First-principles data

Cs4B9S9 (space group P-1), (1-10) surface, ending in S over Cs, from the bulk band edges
functional: r2SCAN
VBM depth below vacuum: 5.07 eV

ordered Ba3.5Ca0.5IrO6(10-11) surface (space group R32), terminated by O over 2 Ba, from the bulk band edges
functional: HSE06
remark: The ionisation energy lies outside the usual range, so it may be wrong
VBM depth below vacuum: 2.36 eV

BaBi6O4(PO4)4 (space group P-1), (010) surface, ending in half a plane of O over half a plane of O, P, half a plane of O and O, from the bulk band edges
functional: r2SCAN
VBM depth below vacuum: 8.83 eV

Sr2Ti2As2OF2 (space group I4/mmm), (101) surface, ending in F over Sr, from the bulk band edges
functional: r2SCAN
VBM depth below vacuum: 2.32 eV

BaSr5O6 (space group C2/m), (111) surface, ending in Sr2O2 over BaSrO2, from the bulk band edges
functional: r2SCAN
VBM depth below vacuum: 3.71 eV

La2MoN4(0 1 0) surface (space group P21/c), terminated by N over La and LaN2, from the bulk band edges
functional: r2SCAN
VBM depth below vacuum: 3.57 eV

Ba3CaRu2O9(01-11) surface (space group P-3m1), terminated by O over Ba3O, from the bulk band edges
functional: HSE06
VBM depth below vacuum: 4.49 eV

BaLa2PdO5(1 0 0) surface (space group P4/mbm), terminated by La over 2 O, from the bulk band edges
functional: HSE06
VBM depth below vacuum: 2.58 eV

NaGe3P3(0 1 0) surface (space group Pmc21), terminated by NaP over Ge, from the bulk band edges
functional: HSE06
VBM depth below vacuum: 4.87 eV

Bi2P4O13(0 0 1) surface (space group C2/c), terminated by BiO over 2 O, from the bulk band edges
functional: HSE06
VBM depth below vacuum: 7.72 eV

AuSbTe(0 0 1) surface (space group C2/c), terminated by Te over Au, from the bulk band edges
functional: HSE06
VBM depth below vacuum: 5.55 eV

ScGaO3 (space group P63cm), (11-20) surface, ending in Ga3O5 over O, from the bulk band edges
functional: HSE06
VBM depth below vacuum: 7.44 eV